First-principles data

| formula | space group | system | method | remark | substitution energy [eV] |
|---|---|---|---|---|---|
| sperrylite (platinum diarsenide) | - | Ir substitutional on Pt (Ir_{Pt}), 1 in 8 | WC | doubtful: it includes the strain energy of another functional's geometry | 0.31 |
| cubic NbAl12 | Im-3 | Zn substitutional on Al (Zn_{Al}), 1 in 24 | RPBE | doubtful: it includes the strain energy of another functional's geometry | 0.38 |
| monoclinic ordered Ta0.375Nb0.625N | Pm | Bi substitutional on Nb (Bi_{Nb}) (site 1 of 5), 1 in 10 | PBEsol | - | 6.56 |
| rhombohedral ordered In0.75Ga0.25As | R3m | Pb substitutional on Ga (Pb_{Ga}), 1 in 4 | PET-OMat-S (machine-learned potential) | - | 0.87 |
| cubic ordered AgBr0.75Cl0.25 | Pm-3m | Zn substitutional on Ag (Zn_{Ag}) (next to 6 Br), 1 in 16 | r2SCAN | doubtful: it includes the strain energy of another functional's geometry | 0.65 |
| trigonal TaGeSi | P3_212 | Sn substitutional on Ta (Sn_{Ta}), 1 in 9 | LAK | doubtful: it includes the strain energy of another functional's geometry | 5.31 |
| rhombohedral Li2RhPtGa4 | R-3m | In substitutional on Ga (In_{Ga}) (14-fold site), under +2% of biaxial strain in the (0001) plane ({111} on the underlying cubic axes), 1 in 16 | vdW-DF-C09 | doubtful: it includes the strain energy of another functional's geometry | 0.29 |
| A15 Mo3Ga | - | Ge substitutional on Ga (Ge_{Ga}), 1 in 8 | PBE | doubtful: it includes the strain energy of another functional's geometry | -0.02 |
| trigonal InAl2P3 | P3m1 | Zn substitutional on Al (Zn_{Al}) (site 1 of 2), 1 in 8 | WC | doubtful: it includes the strain energy of another functional's geometry | 1.50 |
| rhombohedral Si2CGe | R3m | N substitutional on C (N_{C}) (site 2 of 2), 1 in 8 | PBE | doubtful: it includes the strain energy of another functional's geometry | 0.03 |
| tetragonal ordered Hf0.2Zr0.8O2 | I4/m | Nb substitutional on Hf (Nb_{Hf}), 1 in 4 | PBEsol | doubtful: it includes the strain energy of another functional's geometry | 3.96 |
| tetragonal Pb2TiNbO6 | P4/mmm | N substitutional on O (N_{O}) (next to 1 Nb and 1 Ti), 1 in 18 | SevenNet-0 (machine-learned potential) | - | 2.33 |